According to DFT (PBE), CoCuAl2 (110) in P4/mmm (d_slab = 6.1 Å) has an E_surf of 1.56 J m⁻².
At the PET-MAD-S 1.6 (machine-learned potential) level, the (010) surface of YHfCoNi in Pmc21 (5.1 Å film) shows an E_surf of 1.56 J m⁻².
At the MACE-MPA-0 (machine-learned potential) level, the (010) surface of monoclinic NbTe2 in C2/m (5.5 Å film) shows an E_surf of 0.51 J m⁻².
According to PET-MAD-S 1.6 (machine-learned potential), PtSTe (11-20) in P3m1 (d_slab = 7.7 Å) has an E_surf of 1.02 J m⁻².